Calculated properties

We ran r2SCAN+rVV10 on KCd4Sb3 (R-3m) and found that its volume-specific absorption cross-section σ_abs/V of a small sphere in H₂O (400–700 nm) is 8.0 μm²/μm³ and its volume-specific absorption cross-section σ_abs/V of a small sphere in H₂O (700–1350 nm) is 3.0 μm²/μm³.